harmonic transition-state theory on RPBE//rev-vdW-DF2 gives the reaction Cu(hfac)(cod)* → Cu(CF3C(O)CC(CF3)O)(cod)* + H* on Al-terminated θ-CuAl2(001) precovered with 1.6 hfac per nm² (1.83 nm² cell, cod: 1,5-cyclooctadiene, hfac: hexafluoroacetylacetonate) (remark: the surface itself rearranges; the layer rearranges into a higher form than its reference, and a lower one may exist; may be too fast, as any rise to the separated fragments isn't counted) a log10 of the reaction probability per collision from the gas (300 °C, if the layer doesn't block it) of -30.0.